First-principles data

Calculations on a Ga atom (bonded to 5 O at 1.84 to 2.13 Å) in amorphous In-Ga-Zn oxide (In:Ga:Zn = 2:3:1) (defect-free, quenched sample 6) with LAK on r²SCAN geometries (remark: such values missed their lab check; a learned potential made the glass) yield a ⁷¹Ga quadrupole coupling constant (C_Q) of 10.2 MHz. Calculations on an O vacancy in amorphous In-Mg-Zn oxide (In:Mg:Zn = 3:1:2) with HSE06 hybrid DFT (remark: a learned potential made the glass; not checked against measurements) yield a σ_sites of the minimum single-hop vacancy hopping barrier, q = +2 of 0.31 eV. With r2SCAN meta-GGA, we obtain for layered hexagonal (held flat) ZnO with S on 4.17% of the anion sites (stress-free, Zn48O46S2 cell) (remark: not checked against measurements) a lattice constant a of 3.433 angstrom and a c lattice parameter of 4.554 angstrom. With r²SCAN on r²SCAN+rVV10 geometries, we obtain for a free-standing (100) film of 6 cation layers cut from β (C2/m) Ga2O3 (indexed on a 12.2 × 3.0 × 5.8 Å cell, 2×1 cell, bare, doped with 1 Al for Ga per 35 Å² cell, dopants in the middle layers) (remark: not checked against measurements) a solution energy (taking up corundum and giving off β-Ga2O3) of 0.078 eV per Al and a size of the change in the vacuum-level discontinuity caused by doping of 0.12 eV.